Calculated properties

crystal & symmetry & functional & result \\
\hline
K2PbBi2 & C2/m & r2SCAN+rVV10 & mean net atomic charge of K from Bader analysis 0.75 e; mean net atomic charge of Pb from Bader analysis -0.06 e; mean net atomic charge of Bi from Bader analysis -0.72 e \\
Ta4Rh5Sb5 & I-4 & DFT (r2SCAN) & theoretical smallest same-k valence-to-conduction gap with SOC 1.44 eV \\
tetragonal Fr1 Nb3 O10 Sr2 & P4/mmm & r2SCAN + SOC & VB spin splitting 0.00 meV; valence-band spin-splitting constant 0.00 eV Å; spin splitting of the conduction band 0.00 meV; spin-splitting coefficient α$_{CB}$ 0.00 eV Å \\
orthorhombic Sr$_2$Ca$_6$Mn$_7$FeO$_{24}$ & Amm2 & r2SCAN+U & electronic DOS at the Fermi energy 0.078 per eV per atom \\
trigonal Ag1 F6 Rb1 Ru1 & P312 & DFT (r2SCAN) & CBM effective mass 33.00 m_e \\
monoclinic Cs$_2$PbZn$_2$Se$_4$ & C2/m & hybrid DFT (HSE06) & theoretical E$_{gap}$ 2.06 eV \\
tetragonal BaRh$_4$Sn$_6$ & I$\bar{4}$2m & DFT (r2SCAN) & bulk modulus 106 GPa \\
tetragonal Co$_8$In & I4/mmm & DFT (r2SCAN) & volume-normalised absorption cross-section of a small spherical particle in water over 400–700 nm 16 μm²/μm³; volume-normalised absorption cross-section of a small spherical particle in water over 700–1350 nm 3.9 μm²/μm³ \\
monoclinic TlUCl$_4$ & C2/c & r2SCAN+U & principal EFG component V$_{zz}$ at the Tl site 5.71 ×10²¹ V/m²; Tl-site field-gradient asymmetry parameter 0.32 \\
rhombohedral K$_4$La$_3$CeTe$_8$ & R$\bar{3}$m & r2SCAN+rVV10 & Ce local moment 1.04 μB \\
trigonal Hg$_3$SiSe$_2$F$_6$ & P$\bar{3}$m1 & r2SCAN+rVV10 & average volume per atom 17.6 Å^3/atom \\
monoclinic Sr$_3$RhPd & P2$_1$/c & DFT (r2SCAN) & NN Rh–Rh separation 2.59 Å; NN Pd–Pd separation 2.82 Å; minimum Sr–Rh interatomic distance 3.02 Å; minimum Sr–Pd interatomic distance 3.13 Å \\
MgHfSb & P4/nmm & DFT (r2SCAN) & elastic stiffness constant C$_{11}$ 125 GPa; elastic stiffness constant C$_{12}$ 60.3 GPa; elastic stiffness constant C$_{13}$ 44.8 GPa; elastic stiffness constant C$_{33}$ 159 GPa; elastic stiffness constant C$_{44}$ 39.8 GPa; elastic stiffness constant C$_{66}$ 67.7 GPa \\
CaSnWO6 & P-31c & DFT (r2SCAN) & Pugh's ratio B/G 2.13; longitudinal speed of sound 5.34 km/s; speed of sound (transverse waves) 2.87 km/s; v$_m$ 3.21 km/s; Debye temp. 402 K; minimum lattice thermal conductivity 1.1 W/mK \\
orthorhombic La$_2$Pt$_5$Ga$_3$ & Ibam & DFT (r2SCAN) & N_5d(E$_F$) of La in states/(eV·La atom) 0.75; N_4f(E$_F$) of La in states/(eV·La atom) 0.095; N_5d(E$_F$) of Pt in states/(eV·Pt atom) 0.25; N_4s(E$_F$) of Ga in states/(eV·Ga atom) 0.069; N_4p(E$_F$) of Ga in states/(eV·Ga atom) 0.45 \\
double perovskite Sr$_2$GdNbO$_6$ & - & DFT (r2SCAN) & elastic stiffness constant C$_{46}$ 7.2 GPa \\
monoclinic La$_2$PdSn$_2$ & C2/m & DFT (r2SCAN) & plasma energy 1.72 eV; RMS Fermi velocity 2.47 ×10⁵ m/s; ρλ 45.1 ×10⁻¹⁶ Ω m²; minimum unscreened plasma frequency 1.55 eV; ħω_p (max) 1.82 eV; ρλ along the most favorable axis 40.6 ×10⁻¹⁶ Ω m² \\
orthorhombic Cu$_2$GeTeSe$_2$ & Imm2 & DFT (r2SCAN) & principal EFG component V$_{zz}$ at the Cu site 2.85 ×10²¹ V/m²; Cu-site field-gradient asymmetry parameter 0.26; Cu quadrupolar coupling magnitude 15.1 MHz; highest NQR transition frequency for Cu 7.65 MHz; principal EFG component V$_{zz}$ at the Ge site -4.29 ×10²¹ V/m²; Ge-site field-gradient asymmetry parameter 0.61 \\
LiTlUSe3 & Cmcm & r2SCAN+rVV10 & principal EFG component V$_{zz}$ at the Li site -0.062 ×10²¹ V/m²; Li-site field-gradient asymmetry parameter 0.55; Li quadrupolar coupling magnitude 0.060 MHz; highest NQR transition frequency for Li 0.032 MHz; principal EFG component V$_{zz}$ at the Tl site 4.23 ×10²¹ V/m²; Tl-site field-gradient asymmetry parameter 0.37 \\
orthorhombic La$_2$Pd$_3$Cu & Pmm2 & DFT (r2SCAN) & product of resistivity and electron mean free path along the least favourable axis 28.3 ×10⁻¹⁶ Ω m² \\
orthorhombic AgAl & Pmmn & DFT (r2SCAN) & imaginary part of the dielectric constant due to interband transitions at 0.5 eV 41; imaginary part of the dielectric constant due to interband transitions at 0.75 eV 38; imaginary part of the dielectric constant due to interband transitions at 1 eV 41; imaginary part of the dielectric constant due to interband transitions at 1.25 eV 59; imaginary part of the dielectric constant due to interband transitions at 1.5 eV 41; imaginary part of the dielectric constant due to interband transitions at 2 eV 27 \\
trigonal Ba$_2$FeNbO$_6$ & P$\bar{3}$m1 & r2SCAN+U & CBM effective mass 2.50 m_e \\
tetragonal Cr$_4$CoIr$_3$ & I4/mmm & DFT (r2SCAN) & density of states at the Fermi energy including spin-orbit interaction 1.22 per eV per atom; cohesive energy with SOC 4.84 eV atom⁻¹ \\
triclinic ordered Cs$_{0.5}$Li$_{3.5}$P$_2$O$_7$ & P$\bar{1}$ & DFT (r2SCAN) & mean Cs Bader volume 35.5 Å3; mean Li Bader volume 3.1 Å3; mean P Bader volume 2.9 Å3; mean O Bader volume 17.2 Å3 \\